- HfCa₂O₄(1 1 1) slab [Pbam]: G0W0@r2SCAN, with the vacuum from r2SCAN G0W0 ionization potential of the most stable surface 6.57 eV, EA (G0W0, most stable surface) 0.29 eV
- TlLa2SbO6 [P21/c], (011) surface: G0W0@r2SCAN, with the vacuum from r2SCAN G0W0 ionization potential of the most stable surface 5.84 eV, electron affinity from one-shot GW 1.10 eV